[DFT-HSE06] Ti3Ir4In (space group P4/mmm), Pb substituting for In, 1 in 4: substitution energy = 1.34 eV
[DFT-PBEsol] trigonal Al₃BN₂P₂ (space group P3m1), neutral H at an interstitial site, 32-atom supercell, referenced to the pure elements: formation energy = 0.34 eV
[DFT-r2SCAN] tetragonal ordered LaRh₂Ge₁.₅Si₀.₅ (space group P4̄m2), neutral vacancy on the Ge sublattice (4-fold site), 40-atom supercell: mean outward shift of the defect site's first shell of neighbours = -0.586 Å, largest shift of a host atom = 0.587 Å
[DFT-r2SCAN] MnP-type nickel monosilicide: density of states within about 0.4 eV of the Fermi level = 0.268 states/eV per atom
[DFT-PBEsol] monoclinic K₂Na₃AuO₄ (space group C2/m), neutral vacancy on the K sublattice, 30-atom supercell (remark: doubtful: the moment doesn't fit the electron count, so bands are partly filled on this k-mesh): net spin moment of the cell = 0.830 μB, largest spin moment on one atom = 0.085 μB
[WC] monoclinic In₃Ga₄PAs₆ (space group Cm), Si replacing Ga (site 3 of 4), on 1 of 12 sublattice sites (remark: doubtful: it includes the strain energy of another functional's geometry): substitution energy = 1.16 eV
[DFT-PBEsol] (110)-oriented tetragonal Au₅Cu₃ surface (space group P4/mmm), 4.0 Å slab: surface energy = 1.38 J/m2
[PBEsol+DMFT] Rb2CuF5 (space group P4/mmm), neutral Cu vacancy, 32-atom cell: largest lasting moment of a d shell in the paramagnet = 1.750 μB, largest instantaneous moment of a d shell = 1.806 μB
[DFT-HSE06] Sc2Zr3Zn2 (space group R3m), (11-20) surface, 9.5 Å film: theoretical band gap = 0.00 eV
[r²SCAN+D3(BJ)-ATM] tetragonal CaSc₄Pd₅ (space group P4/mmm): volume = 18.4 Å³/atom
[DFT-r2SCAN] tetragonal MgY₂Al (space group P4/mmm), neutral Y antisite on the Al site, 32-atom supercell: density of states within about 0.4 eV of the Fermi level = 0.804 states/eV per atom
[r²SCAN+SOC] orthorhombic Ta₄PdIr₁₁ (space group Amm2), two dopants in close proximity (remark: doubtful: it includes the strain energy of another functional's geometry): interaction energy of the pair (negative for attraction) = -0.039 eV